Calculated properties

Within DFT (r2SCAN), AlB2-type ScZn<sub>2</sub> (pressure: 3 GPa) is found to have a volume of 17 Å^3/atom.